| formula | case | functional | remark | result |
|---|---|---|---|---|
| amorphous InGaZnO4 with 6.9 OH per nm² | reaction O-H* + HfCl4 → O-HfCl3* + HCl at a full inhibitor layer of butanethiol (bound by BuSH + OH* → C4H9S* + H2O; 5.2 per nm²), 1.16 nm² cell | rev-vdW-DF2//r²SCAN+rVV10 | not checked against measurements; one patch of a glass that a learned potential made; the slab has a lower form | reaction energy (from the separated reactants to the separated products) -0.37 eV |
| gas-phase dissociative electron attachment e⁻ + Zn(OiPr)2 → Zn(OiPr) + OiPr⁻ | - | B2GP-PLYP-D3(BJ)//ωB97X-D3(BJ) | not checked against measurements | thermochemical threshold energy at 0 K 1.93 eV |